Computed values

Formula & Symmetry & Method & Result \\
\hline
V₅B₂As & I4/mcm & DFT-r2SCAN & real part of the dielectric function at 633 nm 1.2; ε_2 at 633 nm 24 \\
BaScPt & P4/nmm & r2SCAN+rVV10 & electric field gradient V_zz at Ba 2.25 ×10²¹ V/m²; EFG asymmetry (Ba) 0.00; magnitude of the Ba quadrupole coupling constant 12.9 MHz; highest nuclear quadrupole resonance frequency of barium 6.43 MHz; electric field gradient V_zz at Sc 1.57 ×10²¹ V/m²; EFG asymmetry (Sc) 0.00 \\
LaBi3Mn4O12 & Pm & r2SCAN+U & average Bader charge of La 2.16 e; average Bader charge of Bi 1.97 e; average Bader charge of Mn 1.81 e; average Bader charge of O -1.27 e \\
ZrPt₉Al₂ & P4/mmm & DFT-r2SCAN & mean Bader atomic volume of zirconium 11.2 Å^3; mean Bader atomic volume of platinum 17.9 Å^3; mean Bader atomic volume of aluminum 5.4 Å^3 \\
RbDy(CO₃)₂ & C2/c & DFT-r2SCAN & effective hole mass 15° away from the [101] direction 2.2 mₑ; hole effective mass along [010] 3.7 mₑ; effective hole mass 2° away from the [101̄] direction 16 mₑ \\
Sr₃Pt₂Cu₄ & C2/m & DFT-r2SCAN & reflectance at a wavelength of 450 nm 47 %; reflectance at a wavelength of 550 nm 41 %; reflectance at a wavelength of 633 nm 42 %; reflectance at a wavelength of 650 nm 42 % \\
Cr₃S₄ & P6₃/m & DFT-r2SCAN & Cr 3d electron count per atom (filled states) 4.8; normalized first moment of the occupied Cr 3d projected density of states about E_F -3.11 eV; S 3p electron count per atom (filled states) 4.7; normalized first moment of the occupied S 3p projected density of states about E_F -4.42 eV \\
Sr₂PdAu & P2₁/m & DFT-r2SCAN & B_0 43 GPa \\
YScO₂Se & P2₁/m & DFT-r2SCAN & band-gap shift per unit pressure 17.5 meV/GPa; computed volume deformation potential of the band gap a_V -1.43 eV; computed change in the smallest direct energy gap per unit volumetric strain -0.67 eV; bulk modulus 82.0 GPa \\
ScMg₄Ag₅ & P4/mmm & DFT-r2SCAN & L* (CIELAB colour) 84; a* value 1; CIELAB b* (+ yellow, − blue) -4; metric chroma C*_ab 4 \\
Ca₃ZnGa₂ & Cmmm & DFT-r2SCAN & Fermi-level density of states 0.49 per eV per atom \\
KCuHfS₃ & Cmcm & DFT-r2SCAN & electric field gradient V_zz at K 1.10 ×10²¹ V/m²; EFG asymmetry (K) 0.85; magnitude of the K quadrupole coupling constant 1.60 MHz; highest nuclear quadrupole resonance frequency of potassium 0.893 MHz; electric field gradient V_zz at Cu 0.58 ×10²¹ V/m²; EFG asymmetry (Cu) 0.43 \\
TiVO₄ & C2 & r2SCAN+U & electron band mass 2.10 mₑ \\
Sr₃Ga₂N₄ & Pnna & DFT-r2SCAN & effective electron mass in the b direction 0.26 mₑ; effective electron mass in the c direction 0.28 mₑ; electron effective mass along the a axis 0.33 mₑ \\
Ba₂CoPdO₆ & C2/m & DFT-HSE06 & computed single-spin-channel band gap 2.51 eV \\
YAgTeS & R3̄m & r2SCAN+rVV10 & ab-plane effective electron mass 0.73 mₑ; effective electron mass in the c direction 0.79 mₑ \\